{"compound": "Ca1 Ga3 Ge3 H3 Sr2", "space_group": "R3, no. 146", "method": "PW91", "ΔE_mix vs. P3m1 CaGaGeH and P3m1 SrGaGeH [meV per atom]": 1.296}